## BaSrPBr (No. 160)
r2SCAN+rVV10 results
electron effective mass m*: 0.48 mₑ

## Cu₂GeS₃ (No. 157)
r²SCAN results
density of states at the Fermi level: 0.31 per eV per atom

## Sc₂Cu₂Zn₃ (No. 12)
r²SCAN results
ρλ product along the least favorable axis: 26.9 ×10⁻¹⁶ Ω m²

## InMoS₂ (No. 194)
r2SCAN+rVV10 results
n(In 5s) per atom summed over filled states: 1.4
band center ε_5s − E_F of occupied In states: -4.70 eV
n(In 5p) per atom summed over filled states: 1.6
band center ε_5p − E_F of occupied In states: -4.01 eV
n(Mo 4d) per atom summed over filled states: 5.1
band center ε_4d − E_F of occupied Mo states: -4.54 eV

## Sr₅Ge₂Sb₂ (No. 64)
r2SCAN+rVV10 results
mean Bader basin volume V_Bader of Sr: 22.0 Å^3
mean Bader basin volume V_Bader of Ge: 42.6 Å^3
mean Bader basin volume V_Bader of Sb: 54.6 Å^3

## ordered Mg₀.₅Zn₀.₅SO₄ (No. 14)
HSE results
computed smallest valence-to-conduction band separation at the same k-point: 6.95 eV
computed E_g^SOC: 6.88 eV

## Mg6PdIn2 (P-62m)
r²SCAN results
imaginary part of the interband dielectric function at 0.5 eV: 111
imaginary part of the interband dielectric function at 0.75 eV: 84
imaginary part of the interband dielectric function at 1 eV: 53
imaginary part of the interband dielectric function at 1.25 eV: 29
imaginary part of the interband dielectric function at 1.5 eV: 39
imaginary part of the interband dielectric function at 2 eV: 20

## HfTe₄Cl₆ (No. 2)
r2SCAN+rVV10 results
energy spacing of the two uppermost valence bands: 0.04 eV

## K3ReTeO8 (R3m)
r²SCAN results
energy spacing of the two uppermost valence bands: 0.09 eV

## TiMnRuGa (No. 216)
r²SCAN results
elastic tensor component C11: 167 GPa
elastic tensor component C12: 135 GPa
elastic tensor component C44: 111 GPa

## C₇H₇NS₄W (No. 2)
r2SCAN+rVV10 results
mean Bader basin volume V_Bader of N: 12.8 Å^3
mean Bader basin volume V_Bader of H: 6.2 Å^3
mean Bader basin volume V_Bader of W: 13.9 Å^3
mean Bader basin volume V_Bader of C: 9.6 Å^3
mean Bader basin volume V_Bader of S: 29.6 Å^3

## BaAu₁₁Al (No. 12)
r²SCAN results
ρλ product along the least favorable axis: 25.7 ×10⁻¹⁶ Ω m²

## Mo₃Al₂GeSi₃ (No. 5)
r²SCAN results
elastic tensor component C11: 378 GPa
elastic tensor component C12: 83.6 GPa
elastic tensor component C13: 98.4 GPa
elastic tensor component C22: 371 GPa
elastic tensor component C23: 100 GPa
elastic tensor component C33: 438 GPa

## TiCuGe (No. 62)
r²SCAN results
unscreened free-carrier plasma energy ħω_p: 2.53 eV
unscreened plasma energy (minimum over polarisation directions): 2.19 eV
lowest plasmon frequency: 18.06 eV
opaque-surface solar absorptance α_sol: 48 %
T_lum (film thickness 10 nm): 26 %
hyperbolic window width: 0.00 eV

## MgCuGa (No. 74)
r²SCAN results
EFG tensor eigenvalue V_zz for Mg: -0.34 ×10²¹ V/m²
EFG asymmetry parameter η at the Mg site: 0.53
absolute value of the nuclear quadrupole coupling constant of magnesium: 1.66 MHz
highest Mg NQR frequency: 0.473 MHz
EFG tensor eigenvalue V_zz for Cu: -2.31 ×10²¹ V/m²
EFG asymmetry parameter η at the Cu site: 0.16

## BiBr₃ (No. 12)
r2SCAN+rVV10 results
elastic tensor component C44: 5.7 GPa
elastic tensor component C55: 5.5 GPa
elastic tensor component C66: 5.6 GPa
elastic tensor component C15: 0.1 GPa
elastic tensor component C25: -0.5 GPa
elastic tensor component C35: -0.4 GPa